Calculated properties

ordered Rb₀.₅Na₀.₅HI₂ [I222] by r2SCAN meta-GGA => calculated density 3.543 g/cm3, average nearest-neighbor distance ⟨d_NN⟩ 2.301 angstrom, lattice parameter a 7.318 angstrom, unit cell dimension b 8.604 angstrom, c-axis length 9.201 angstrom, mean bond length between the Na site and its 4 nearest neighbours 3.147 angstrom
NaLi₂Ac₃Sb₃H₃ [R3] by DFT (PBEsol) => calculated density 7.130 g/cm3, average nearest-neighbor distance ⟨d_NN⟩ 2.404 angstrom, lattice parameter a 8.037 angstrom, c-axis length 13.57 angstrom, mean nearest-neighbour (NN) separation for lithium 2.092 angstrom, mean nearest-neighbour (NN) separation for sodium 2.353 angstrom
ordered PbGe₃.₅Si₀.₅ [Cm] by r2SCAN meta-GGA => calculated density 6.132 g/cm3, average nearest-neighbor distance ⟨d_NN⟩ 2.489 angstrom, lattice parameter a 21.77 angstrom, unit cell dimension b 4.155 angstrom, c-axis length 5.913 angstrom, lattice angle β of the conventional cell 105.7 °
stannite Ag2CdGeSe4 [I-42m] by r2SCAN meta-GGA => calculated density 5.623 g/cm3, average nearest-neighbor distance ⟨d_NN⟩ 2.487 angstrom, lattice parameter a 5.898 angstrom, c-axis length 12.17 angstrom, mean bond length between the Ge site and its 4 nearest neighbours 2.388 angstrom
Ir₇Cd [Fm3̄m] by r2SCAN meta-GGA => calculated density 20.64 g/cm3, average nearest-neighbor distance ⟨d_NN⟩ 2.747 angstrom, lattice parameter a 7.771 angstrom, mean bond length between the Cd site and its 12 nearest neighbours 2.747 angstrom
TaPdTe₃S [P3m1] by rVV10 => calculated density 7.635 g/cm3, average nearest-neighbor distance ⟨d_NN⟩ 2.702 angstrom, lattice parameter a 3.791 angstrom, c-axis length 12.27 angstrom, mean bond length between the Ta site and its 6 nearest neighbours 2.843 angstrom
CaB2C2 [Pnnm] by HSE06 hybrid DFT => calculated density 2.594 g/cm3, average nearest-neighbor distance ⟨d_NN⟩ 1.779 angstrom, lattice parameter a 4.619 angstrom, unit cell dimension b 8.430 angstrom, c-axis length 2.819 angstrom, mean bond length between the Ca site and its 12 nearest neighbours 2.651 angstrom
ZrTaAlC [P6₃mc] by r2SCAN meta-GGA => calculated density 8.264 g/cm3, average nearest-neighbor distance ⟨d_NN⟩ 2.382 angstrom, lattice parameter a 3.180 angstrom, c-axis length 14.28 angstrom, mean bond length between the Zr site and its 3 nearest neighbours 2.288 angstrom
VW₄ [R3̄m] by r2SCAN meta-GGA => calculated density 16.99 g/cm3, average nearest-neighbor distance ⟨d_NN⟩ 2.698 angstrom, lattice parameter a 4.432 angstrom, c-axis length 13.55 angstrom, mean bond length between the W site and its 8 nearest neighbours 2.713 angstrom
CsAu₂F₃ [Immm] by r2SCAN meta-GGA => calculated density 7.680 g/cm3, average nearest-neighbor distance ⟨d_NN⟩ 2.314 angstrom, lattice parameter a 4.070 angstrom, unit cell dimension b 4.136 angstrom, mean bond length between the Au site and its 5 nearest neighbours 2.606 angstrom
TlHSiF₆ [P1] by DFT (PBEsol) => calculated density 3.912 g/cm3, average nearest-neighbor distance ⟨d_NN⟩ 1.596 angstrom, lattice parameter a 5.142 angstrom, mean bond length between the Si site and its 6 nearest neighbours 1.841 angstrom
ScPdCu2Ni2 [Imm2] by r2SCAN meta-GGA => calculated density 8.450 g/cm3, average nearest-neighbor distance ⟨d_NN⟩ 2.522 angstrom, lattice parameter a 4.785 angstrom, unit cell dimension b 4.799 angstrom, c-axis length 6.775 angstrom, mean interatomic distance between nickel and its 6 nearest neighbouring atoms 2.397 angstrom
Na4AuI2Cl [P2/m] by r2SCAN meta-GGA => calculated density 4.144 g/cm3, average nearest-neighbor distance ⟨d_NN⟩ 3.003 angstrom, lattice parameter a 7.437 angstrom, unit cell dimension b 4.350 angstrom, c-axis length 7.607 angstrom, lattice angle β of the conventional cell 109.7 °
Nb₃NiMo₄ [P4/mmm] by r2SCAN meta-GGA => calculated density 9.462 g/cm3, average nearest-neighbor distance ⟨d_NN⟩ 2.708 angstrom, lattice parameter a 3.226 angstrom, c-axis length 12.16 angstrom, mean bond length between the Ni site and its 8 nearest neighbours 2.621 angstrom
Ti₃CuZn₂ [P4mm] by DFT (PBEsol) => calculated density 6.398 g/cm3, average nearest-neighbor distance ⟨d_NN⟩ 2.671 angstrom, lattice parameter a 2.800 angstrom, c-axis length 11.19 angstrom, mean bond length between the Cu site and its 14 nearest neighbours 2.798 angstrom
PbSiO₃ [Pm3̄m], (001) plane strained biaxially by -1.5% by r2SCAN meta-GGA => calculated density 9.315 g/cm3, average nearest-neighbor distance ⟨d_NN⟩ 1.991 angstrom, minimum first-shell distance around Si 1.827 angstrom, maximum distance from Si to its first-shell neighbors 1.891 angstrom, perpendicular strain ε_⊥ along the (001) normal 1.911 % [measured: unstrained PbSiO3 (alamosite, monoclinic, P2/c): density = 6.49 g/cm³]